Calculated properties

formula & space group & theory & result \\
\hline
cubic Co1 Ga1 Pt1 Zn1 & No. 216 & DFT-r2SCAN & cobalt 3d density of states at the Fermi energy per eV per cobalt atom 0.31; platinum 5d density of states at the Fermi energy per eV per platinum atom 0.13; zinc 3d density of states at the Fermi energy per eV per zinc atom 0.011; gallium 4s density of states at the Fermi energy per eV per gallium atom 0.036; gallium 4p density of states at the Fermi energy per eV per gallium atom 0.20 \\
rock-salt InAs & - & DFT-r2SCAN & indium 5s density of states at the Fermi energy per eV per indium atom 0.090; indium 5p density of states at the Fermi energy per eV per indium atom 0.12; arsenic 4s density of states at the Fermi energy per eV per arsenic atom 0.021; arsenic 4p density of states at the Fermi energy per eV per arsenic atom 0.91 \\
tetragonal Pd1 Sb3 Zr2 & No. 115 & DFT-r2SCAN & zirconium 4d density of states at the Fermi energy per eV per zirconium atom 0.64; palladium 4d density of states at the Fermi energy per eV per palladium atom 0.28; antimony 5s density of states at the Fermi energy per eV per antimony atom 0.012; antimony 5p density of states at the Fermi energy per eV per antimony atom 0.30 \\
tetragonal Sc1 Sn2 Zr3 & No. 115 & DFT-r2SCAN & scandium 3d density of states at the Fermi energy per eV per scandium atom 0.41; zirconium 4d density of states at the Fermi energy per eV per zirconium atom 0.75; tin 5s density of states at the Fermi energy per eV per tin atom 0.004; tin 5p density of states at the Fermi energy per eV per tin atom 0.096 \\
monoclinic As2 P1 S1 Y4 & No. 10 & DFT-r2SCAN & yttrium 4d density of states at the Fermi energy per eV per yttrium atom 0.32; arsenic 4s density of states at the Fermi energy per eV per arsenic atom 0.001; arsenic 4p density of states at the Fermi energy per eV per arsenic atom 0.067; phosphorus 3p density of states at the Fermi energy per eV per phosphorus atom 0.061; sulfur 3p density of states at the Fermi energy per eV per sulfur atom 0.043 \\
monoclinic Cr4 P3 & No. 12 & DFT-r2SCAN & chromium 3d density of states at the Fermi energy per eV per chromium atom 0.62; phosphorus 3p density of states at the Fermi energy per eV per phosphorus atom 0.12 \\
tetragonal Au2 Ba5 Ga1 & No. 140 & DFT-r2SCAN & barium 5d density of states at the Fermi energy per eV per barium atom 0.82; gold 5d density of states at the Fermi energy per eV per gold atom 0.039; gallium 4s density of states at the Fermi energy per eV per gallium atom 0.023; gallium 4p density of states at the Fermi energy per eV per gallium atom 1.19 \\
SrAuZnSn2 & I-4m2 & DFT-r2SCAN & strontium 4d density of states at the Fermi energy per eV per strontium atom 0.24; gold 5d density of states at the Fermi energy per eV per gold atom 0.078; zinc 3d density of states at the Fermi energy per eV per zinc atom 0.008; tin 5s density of states at the Fermi energy per eV per tin atom 0.028; tin 5p density of states at the Fermi energy per eV per tin atom 0.31 \\
orthorhombic In1 Pd2 Sr2 & No. 43 & DFT-r2SCAN & strontium 4d density of states at the Fermi energy per eV per strontium atom 0.41; palladium 4d density of states at the Fermi energy per eV per palladium atom 0.22; indium 5s density of states at the Fermi energy per eV per indium atom 0.035; indium 5p density of states at the Fermi energy per eV per indium atom 1.20 \\
tetragonal Al1 Cu2 In1 Ni2 Zr2 & No. 115 & DFT-r2SCAN & zirconium 4d density of states at the Fermi energy per eV per zirconium atom 0.66; nickel 3d density of states at the Fermi energy per eV per nickel atom 0.44; copper 3d density of states at the Fermi energy per eV per copper atom 0.15; indium 5s density of states at the Fermi energy per eV per indium atom 0.010; indium 5p density of states at the Fermi energy per eV per indium atom 0.21; aluminum 3p density of states at the Fermi energy per eV per aluminum atom 0.29 \\
orthorhombic Au5 Rh1 & No. 38 & DFT-r2SCAN & rhodium 4d density of states at the Fermi energy per eV per rhodium atom 1.46; gold 5d density of states at the Fermi energy per eV per gold atom 0.10 \\
orthorhombic Ba2 O1 Sn1 Sr1 & No. 74 & r²SCAN+rVV10 & barium 5d density of states at the Fermi energy per eV per barium atom 0.020; strontium 4d density of states at the Fermi energy per eV per strontium atom 0.011; tin 5s density of states at the Fermi energy per eV per tin atom 0.00; tin 5p density of states at the Fermi energy per eV per tin atom 0.022; oxygen 2p density of states at the Fermi energy per eV per oxygen atom 0.00 \\
tetragonal Al1 Au1 Rh2 & No. 123 & DFT-r2SCAN & rhodium 4d density of states at the Fermi energy per eV per rhodium atom 0.96; gold 5d density of states at the Fermi energy per eV per gold atom 0.30; aluminum 3p density of states at the Fermi energy per eV per aluminum atom 0.19 \\
hexagonal Rb1 Sb5 V3 & No. 191 & r²SCAN+rVV10 & vanadium 3d density of states at the Fermi energy per eV per vanadium atom 0.58; antimony 5s density of states at the Fermi energy per eV per antimony atom 0.014; antimony 5p density of states at the Fermi energy per eV per antimony atom 0.20 \\
Sc3AsP2 & P-3m1 & DFT-r2SCAN & scandium 3d density of states at the Fermi energy per eV per scandium atom 0.13; arsenic 4s density of states at the Fermi energy per eV per arsenic atom 0.00; arsenic 4p density of states at the Fermi energy per eV per arsenic atom 0.098; phosphorus 3p density of states at the Fermi energy per eV per phosphorus atom 0.072 \\
YScNi2Ga2 & P-3m1 & DFT-r2SCAN & yttrium 4d density of states at the Fermi energy per eV per yttrium atom 0.58; scandium 3d density of states at the Fermi energy per eV per scandium atom 0.65; nickel 3d density of states at the Fermi energy per eV per nickel atom 0.53; gallium 4s density of states at the Fermi energy per eV per gallium atom 0.017; gallium 4p density of states at the Fermi energy per eV per gallium atom 0.64 \\
monoclinic Li3 Pu1 S6 Ti2 & No. 12 & DFT-r2SCAN & plutonium 6d density of states at the Fermi energy per eV per plutonium atom 0.11; plutonium 5f density of states at the Fermi energy per eV per plutonium atom 0.49; titanium 3d density of states at the Fermi energy per eV per titanium atom 0.81; sulfur 3p density of states at the Fermi energy per eV per sulfur atom 0.041 \\
orthorhombic Co4 Fe1 Zn2 & No. 65 & DFT-r2SCAN & iron 3d density of states at the Fermi energy per eV per iron atom 0.43; cobalt 3d density of states at the Fermi energy per eV per cobalt atom 0.74; zinc 3d density of states at the Fermi energy per eV per zinc atom 0.010 \\
tetragonal Cu1 Hf1 Mo1 & No. 129 & DFT-r2SCAN & hafnium 5d density of states at the Fermi energy per eV per hafnium atom 0.51; molybdenum 4d density of states at the Fermi energy per eV per molybdenum atom 0.34; copper 3d density of states at the Fermi energy per eV per copper atom 0.053 \\
MgPt5Ag2 & I4/mmm & DFT-r2SCAN & platinum 5d density of states at the Fermi energy per eV per platinum atom 1.10; silver 4d density of states at the Fermi energy per eV per silver atom 0.12 \\
La2Sc3Rh2 & C2/m & DFT-r2SCAN & lanthanum 5d density of states at the Fermi energy per eV per lanthanum atom 1.30; lanthanum 4f density of states at the Fermi energy per eV per lanthanum atom 0.12; scandium 3d density of states at the Fermi energy per eV per scandium atom 0.85; rhodium 4d density of states at the Fermi energy per eV per rhodium atom 0.19 \\
tetragonal Ca4 In3 Zn1 & No. 123 & DFT-r2SCAN & calcium 3d density of states at the Fermi energy per eV per calcium atom 0.34; zinc 3d density of states at the Fermi energy per eV per zinc atom 0.005; indium 5s density of states at the Fermi energy per eV per indium atom 0.043; indium 5p density of states at the Fermi energy per eV per indium atom 0.46 \\
Pt2Mo-type VNi₂ & - & DFT-r2SCAN & vanadium 3d density of states at the Fermi energy per eV per vanadium atom 1.06; nickel 3d density of states at the Fermi energy per eV per nickel atom 0.59 \\
hexagonal In3 Sr1 & No. 194 & DFT-r2SCAN & strontium 4d density of states at the Fermi energy per eV per strontium atom 0.58; indium 5s density of states at the Fermi energy per eV per indium atom 0.064; indium 5p density of states at the Fermi energy per eV per indium atom 0.49 \\